First-principles data

formula & symmetry & case & method & vacuum work function [eV] & experimental value \\
\hline
AlB2-type niobium diboride(10-11) slab & P6/mmm, hexagonal & - & DFT (r2SCAN) & 4.36 & NbB2 (P6/mmm): work function 4.07 eV (298 K) \\
LiPt & P63/mmc & (10-12) surface & DFT-PBE & 4.05 & - \\
BaLa3Sn2(001) slab & P4/nmm, tetragonal & - & DFT-PBE & 1.77 & - \\
Ag2CsPt2Sr4(001) slab & Immm, orthorhombic & another cut & DFT-PBE & 2.02 & - \\
SrTh3Au2 & P4/mmm & (103) surface & DFT (r2SCAN) & 3.14 & - \\
NiAs-type platinum monobismuthide(10-10) slab & - & - & DFT-PBE & 4.08 & - \\
TiW3(112) slab & Immm, orthorhombic & - & DFT (r2SCAN) & 4.80 & - \\
La2MgPd2(310) slab & P4/mbm, tetragonal & - & DFT (r2SCAN) & 3.13 & - \\